rVV10 gives the neutral Co_Mg defect in CoMgRuTa (F-43m, no. 216) (relative to the pure elements, supercell of 32 atoms) (remark: doubtful: it includes the strain energy of another functional's geometry) a defect formation energy of 0.90 eV.

PBEsol predicts that the neutral Va_Zr defect (site 4 of 4) in Ni5ScSn5Zr4 (R3m, no. 160) (relative to the pure elements, supercell of 45 atoms) has a defect formation energy of 4.88 eV.

HSE06 predicts that a (100)-oriented surface of CdTe (Pnma, no. 62) (14.1 Å thick layer) has a mean distance to the nearest neighbour of 2.806 Å, a distance between the film's outermost nuclei of 11.73 Å and a shortest distance between two atoms of 2.775 Å.

PBEsol gives Ge2MgNa4Se6 (C2, no. 5) an energy of formation of -0.87 eV/atom.

r2SCAN gives the neutral Va_Ag defect in Ag2F8RhSr (P2/m, no. 10) (relative to the pure elements, supercell of 36 atoms) (remark: doubtful) a defect formation energy of 1.38 eV.

WC predicts that a neutral H interstitial in Mg2ScPd3 (P4/mmm) (24-atom cell, from the pure elements) (remark: doubtful: it includes the strain energy of another functional's geometry) has a defect formation energy of -0.36 eV.

MS-PBEl gives the neutral Va_Fe defect in CFe2PSc (Cmcm, no. 63) (relative to the pure elements, supercell of 30 atoms) (remark: doubtful: it includes the strain energy of another functional's geometry) a defect formation energy of 2.14 eV.

OFR2 gives the neutral H_i defect in La3O12Ti4 (Amm2, no. 38) (relative to the pure elements, supercell of 38 atoms) (remark: doubtful: it includes the strain energy of another functional's geometry) a defect formation energy of 0.51 eV.

r2SCAN+rVV10 gives Cl6Cs2Th (Fm-3m, no. 225) an energy of formation of -2.54 eV/atom. Experiment gives Cl6Cs2Th (P-3m1) a formation enthalpy of -508.7 kcal/mol, or -2.451 eV/atom (298 K, solution calorimetry).

r2SCAN gives the neutral Va_Sr defect in Ca2Ga2Sr (P4/mbm, no. 127) (periodic cell with 30 atoms) a mean outward shift of the defect site's first shell of neighbours of 0.075 Å and a largest shift of a host atom of 0.235 Å.

HISS predicts that a (100) film of Fe4Ni5 (about 11 Å thick ({110} on the underlying cubic axes), with Mn for the outermost Fe) has a computed band gap of 0.00 eV.

PET-OMat-S (machine-learned potential) gives the Sn_Sc defect in rock-salt SSc (Fm-3m, no. 225) (substituted fraction x = 1/16) a substitution energy of 4.10 eV.

PBEsol+D3(BJ) gives a neutral Hg-on-Te antisite in Hg4S2SeTe (Pmm2) (32-atom cell, from the pure elements) (remark: doubtful: it includes the strain energy of another functional's geometry) a defect formation energy of 1.64 eV.

PBEsol gives the In_Ga defect (3-fold site) in FeGa3 (P4_2/mnm, no. 136) (substituted fraction x = 1/24) a substitution energy of 0.59 eV.

PBEsol predicts that the Zn_Al defect in Al6Ge5 (R-3c, no. 167) (substituted fraction x = 1/24) has a substitution energy of 0.34 eV.

r2SCAN+rVV10 gives a neutral Cs vacancy in Cs2SrMnBr6 (P-3m1) (30-atom cell) a net spin moment of the cell of 14 μB and a largest spin moment on one atom of 4.409 μB.